DFT results

## rhombohedral Zn₃Mg₄O₇ (R3̄m), R-3m order with 29% unlike pairs
rigid-ion Morse (force field) results
total energy minus that of the R3̄m configuration in which 14% of pairs are unlike: -0.136 meV/atom

## rhombohedral WMoB₄ (R3m)
RPA@r2SCAN results
total energy minus that of the R3̄m configuration in which 14% of pairs are unlike: -1.411 meV/atom